Calculated properties

1. CoSbTe (Pmn21): OFR2 near-Fermi-level density of states (DOS, window half-width ≈ 0.2 eV) 0.311 states/eV per atom
2. NaAgBaMnV2O8 (P3m1): r2SCAN density 4.725 g/cm^3, average nearest-neighbour interatomic distance 1.899 Å, a 5.652 Å, lattice constant c 7.025 Å, Mn-site bond length averaged over the 6 nearest neighbours 2.099 Å
3. H3Se2 (P1), at a pressure of 4 GPa: PET-OMat-S+D3(BJ) (machine-learned potential) V/N 13.0 Å^3/atom
4. Zn2Pb2As3P (C2): r2SCAN heat of formation -0.12 eV/atom
5. AgZnIn2 (R-3m), biaxial ε∥ = +1.2%, (0001) plane: PBEsol V/N 20.3 Å^3/atom
6. PbNi2Br6 (P-31m): LDA heat of formation -0.81 eV/atom
7. BeCuGaTe3 (Cc): TPSS (remark: doubtful: it includes the strain energy of another functional's geometry) heat of formation -0.25 eV/atom
8. B5NAs4 (R3m): r2SCAN heat of formation 0.05 eV/atom
9. rocksalt CoO (Fm-3m), biaxial ε∥ = +0.8%, (110) plane: SOGGA (remark: not the ground state) calculated band gap 0.00 eV
10. HfRuFeGe (F-43m): HSE06 calculated band gap 1.28 eV
11. C18H12N4 (P-1), at a pressure of 2 GPa: HISS average electron effective mass 0.93 m₀
12. Pb2Zn2SeTe3 (P-4m2), at a pressure of 1.5 GPa: EV93 median photon energy hν for optical transitions 3.665 eV